First-principles data

Crystal & Symmetry & Case & experiment & Method & Remark & Result \\
\hline
CsSrP & P4/nmm & - & - & mBEEF & - & calculated band gap 1.9 eV \\
CuScBaSe3 & No. 63 & under uniaxial strain of -1.5% in the [100] direction & - & DFT (PBEsol) & - & volume 23 Å³/atom \\
Sn2MoHfSe8 & No. 12 & under biaxial strain of -2.25% in the (010) plane & - & HSE06 hybrid DFT & - & calculated band gap 0.0 eV \\
AlTiN2 & No. 51 & - & - & r2SCAN meta-GGA & doubtful & energy relative to the P3m1 order -50.19 meV/atom \\
Br & No. 71 & - & - & HSE06+D3(BJ) & - & density of states within about 0.2 eV of the Fermi level 0.351 states/eV per atom; mean Fermi velocity 13.22 10⁵ m/s \\
BeMnSe2 & I-42d & - & - & HSE06 hybrid DFT & - & electron effective mass 0.82 m_e \\
AlW2ZrC2 & No. 194 & - & - & DFT (PBEsol) & - & formation energy -0.4 eV/atom \\
CuMg2 & No. 164 & at the lattice parameters of Al2Cu & unstrained CuMg2 (Fddd): band gap = 0 eV (metallic, no gap) & HSE06 hybrid DFT & - & calculated band gap 0.0 eV \\
Cu2BeGeS4 & No. 82 & - & - & DFT-LDA & - & formation energy -0.6 eV/atom \\
Zn2Mg2SeTe3 & No. 115 & - & - & r2SCAN meta-GGA & - & electron effective mass 0.18 m_e \\
Ga3CdZn2Sr3Ba3 & No. 44 & - & - & HSE06 hybrid DFT & - & formation energy -0.3 eV/atom \\
V3GeN & No. 63 & +3.6% biaxial strain in (001), no Poisson relaxation & - & r2SCAN meta-GGA & - & mean distance to the nearest neighbour 2.133 Å; shortest distance from V to its first shell of neighbours 1.970 Å; longest distance from V to its first shell of neighbours 2.053 Å \\